copper (111) (clean starting surface, added oxygen coverage 9.1 nm⁻²), recoil ejection of Cu from the surface, surface-normal outward recoil, Cu with 6 Cu-Cu / 2 Cu-O bonds to the surface, 0.75 Å below the topmost atom, lateral cell 0.66 nm², 0 K
functional: r2SCAN molecular dynamics
remark: not checked against measurements; may be off, as the trajectory didn't conserve energy well
outward kinetic energy of escaped copper (estimated, 7.825 eV recoil): 0.54 eV